Within r2SCAN+rVV10, the reaction N-H* + Ru(EtCp)2 → N-Ru(EtCp)* + EtCpH (Ru(EtCp)2 = bis(ethylcyclopentadienyl)ruthenium) on amorphous Si3N4 with 4.3 F and 4.3 NH per nm² (1.16 nm² cell) (remark: its edge-sharing tetrahedra may be unusually reactive; one patch of a glass that a learned potential made; the slab has a lower form) is found to have a bond distance of the new Ru-N bond in the final state of 1.95 Å.
WCl5 adsorbed on a full inhibitor layer of bis(dimethylamino)dimethylsilane (bound by SiMe2(NMe2)2 → SiC4H12N* + C2H6N*; 1.1 per nm²) on clean TiN(100) (cell footprint 1.78 nm²) was studied in r2SCAN+rVV10, where its d_min(Cl_molecule–Ti_surface) equals 2.54 Å, its W height of the precursor above the pristine layer's top heavy atom equals 1.2 Å and its sum of the Bader net atomic charges over the adsorbed molecule equals -1.37 e.
Within optB88-vdW//r2SCAN+rVV10, the reaction C11H19O2* + H2 → Hthd + H* at a full inhibitor layer of 2,2,6,6-tetramethyl-3,5-heptanedione (enol) (bound by Hthd → C11H19O2* + ½ H2; 1.3 per nm²) on clean Mo(110) surface (cell footprint 1.54 nm²) (remark: r2SCAN+rVV10 missed its lab check on layers' densities and losses; a bond of the adsorbed molecule is much longer than in the gas; a higher saddle may lie on the way) is found to have an activation energy from the adsorbed state of 1.15 eV.
The reaction O-H* + Co(iPr-amd)2 → O-Co(iPr-amd)* + HiPr-amd (Co(iPr-amd)2 = bis(N,N'-diisopropylacetamidinato)cobalt) at a full inhibitor layer of (dimethylamino)trimethylsilane (bound by SiMe3(NMe2) + H* → SiC3H9* + C2H7N; 0.7 per nm²) on methylated amorphous SiO₂ as a model for SiOCH, with 2.8 Si–CH₃ nm⁻² and 1.4 OH nm⁻² (cell footprint 1.45 nm²) was studied in r2SCAN+rVV10 (remark: not checked against measurements; from a constrained structure, not a true saddle; one patch of a glass that a learned potential made; the slab may have a lower form), where its energy of the transition state with respect to the separated reactants equals -0.44 eV, its activation energy from the adsorbed state equals 0.39 eV and its ΔETS = ETS(with inhibitor) − ETS(without inhibitor), best site on each surface equals 0.47 eV.